DFT results

According to SevenNet-0 (machine-learned potential), Li<sub>2</sub>VGaO<sub>4</sub> [No. 10] has a lowest optical phonon at the zone centre (negative if imaginary) of 123.2 cm⁻¹.
At the DFT-PBE level, a two-dimensional (2D) nanosheet of VO<sub>2</sub> shows a lowest optical phonon at the zone centre (negative if imaginary) of -206.1 cm⁻¹.
At the SevenNet-l3i5 (machine-learned potential) level, Ti<sub>2</sub>PtNiSi<sub>2</sub> [No. 31] shows a lowest optical phonon at the zone centre (negative if imaginary) of 88.36 cm⁻¹.
According to GFN1-xTB (tight binding), SnSi3 [P3m1] (-0.8% uniaxial strain along [11-20]) has a lowest optical phonon at the zone centre (negative if imaginary) of 53.90 cm⁻¹.
According to MACE-MPA-0 (machine-learned potential), ZrSiN2O [Cm] has a lowest optical phonon at the zone centre (negative if imaginary) of 126.8 cm⁻¹.
According to Stillinger-Weber (force field), CdHgZnS<sub>3</sub> [No. 156] has a lowest optical phonon at the zone centre (negative if imaginary) of 56.36 cm⁻¹.
At the DFT-PBE level, rutile GeO2 [P42/mnm] (+2.25% shear strain between [100] and [001]) shows a lowest optical phonon at the zone centre (negative if imaginary) of 151.1 cm⁻¹.
According to DFT-PBEsol, GeSiC<sub>2</sub> [No. 160] has a lowest optical phonon at the zone centre (negative if imaginary) of 201.8 cm⁻¹.
According to MACE-MPA-0 (machine-learned potential), Pb<sub>2</sub>ZrSnO<sub>6</sub> [No. 107] has a lowest optical phonon at the zone centre (negative if imaginary) of -82.09 cm⁻¹.
According to DFT-PBE, delta′-NbN [P63/mmc] has a lowest optical phonon at the zone centre (negative if imaginary) of 166.2 cm⁻¹.
At the DFT-PBE level, GeSn<sub>2</sub>N<sub>4</sub> [No. 122] shows a lowest optical phonon at the zone centre (negative if imaginary) of 84.17 cm⁻¹.
According to PET-OMAD-S (machine-learned potential), K<sub>4</sub>Sb<sub>3</sub>Br<sub>3</sub> [No. 8] has a lowest optical phonon at the zone centre (negative if imaginary) of -30.72 cm⁻¹.
According to DFT-PBE, 2H-GaAgO<sub>2</sub> has a lowest optical phonon at the zone centre (negative if imaginary) of 38.08 cm⁻¹, a mean electronic relative permittivity of 6.099 and a long-wavelength refractive index (mean over directions) of 2.470.
At the DFT (LDA) level, a sheet of TaS2 (+3% biaxial strain in its plane) shows a lowest optical phonon at the zone centre (negative if imaginary) of 203.5 cm⁻¹.
According to DFT-PBE, antifluorite Li<sub>2</sub>Te (uniaxially strained by -4.5% along [001]) has a lowest optical phonon at the zone centre (negative if imaginary) of 250.7 cm⁻¹, a mean electronic relative permittivity of 5.037, a long-wavelength refractive index (mean over directions) of 2.244 and a birefringence (extraordinary less ordinary index) of -0.029.
At the MACE-MPA-0+D3(BJ) (machine-learned potential) level, In<sub>2</sub>SeS [No. 187] shows a lowest optical phonon at the zone centre (negative if imaginary) of 23.74 cm⁻¹.
At the PET-OMat-S (machine-learned potential) level, Cu<sub>4</sub>GaNbO<sub>8</sub> [No. 119] shows a lowest optical phonon at the zone centre (negative if imaginary) of 89.13 cm⁻¹.
According to EAM (force field), hcp Ag [No. 194] has a lowest optical phonon at the zone centre (negative if imaginary) of 73.78 cm⁻¹.
According to CHGNet 0.3.0 (machine-learned potential), Mo<sub>2</sub>C [No. 60] has a lowest optical phonon at the zone centre (negative if imaginary) of 67.53 cm⁻¹.
At the PET-OMat-S (machine-learned potential) level, YSc<sub>4</sub>AlN<sub>6</sub> [No. 99] shows a lowest optical phonon at the zone centre (negative if imaginary) of -206.3 cm⁻¹.
According to DFT-r2SCAN, NbWAl<sub>6</sub> [No. 123] (P = 16 GPa) has a lowest optical phonon at the zone centre (negative if imaginary) of 144.6 cm⁻¹.
According to PBE+D3(BJ), alpha-SnO [P4/nmm] (+0.5% biaxial strain in the (001) plane) has a lowest optical phonon at the zone centre (negative if imaginary) of 109.0 cm⁻¹.
According to MACE-MPA-0 (machine-learned potential), 1H-CaAlSi (+1% biaxial strain parallel to (0001)) has a lowest optical phonon at the zone centre (negative if imaginary) of 90.23 cm⁻¹.
According to r²SCAN+D3(BJ), ZnCdGaSc<sub>3</sub>O<sub>8</sub> [No. 160] has a lowest optical phonon at the zone centre (negative if imaginary) of 114.5 cm⁻¹.
At the PET-MAD-S 1.6 (machine-learned potential) level, Sb<sub>7</sub>GaAs<sub>8</sub> [No. 6] shows a lowest optical phonon at the zone centre (negative if imaginary) of 36.24 cm⁻¹.
According to GFN1-xTB (tight binding), famatinite Ga<sub>3</sub>AlAs<sub>4</sub> ((100) biaxial strain, ε<sub>∥</sub> = +1.5%, ε<sub>⊥</sub> = 0) has a lowest optical phonon at the zone centre (negative if imaginary) of 63.20 cm⁻¹.
At the DFT-PBEsol level, MgHgTe<sub>2</sub> [No. 156] (remark: doubtful) shows a lowest optical phonon at the zone centre (negative if imaginary) of 28.11 cm⁻¹.
According to PET-OMAD-S (machine-learned potential), PdAg2Cu3Sn2 [Pm] has a lowest optical phonon at the zone centre (negative if imaginary) of 75.16 cm⁻¹.
At the DFT (LDA) level, CdZn<sub>2</sub>Te<sub>3</sub> [No. 119] shows a lowest optical phonon at the zone centre (negative if imaginary) of 29.04 cm⁻¹.
At the GFN1-xTB (tight binding) level, TiGa<sub>3</sub>N<sub>4</sub> [No. 221] shows a lowest optical phonon at the zone centre (negative if imaginary) of -184.3 cm⁻¹.
According to DFT-PBE, TiZr3O8 [C222] has a lowest optical phonon at the zone centre (negative if imaginary) of 101.7 cm⁻¹.
At the DFT-PBEsol level, PbGeC<sub>2</sub> [No. 115] shows a lowest optical phonon at the zone centre (negative if imaginary) of 133.9 cm⁻¹.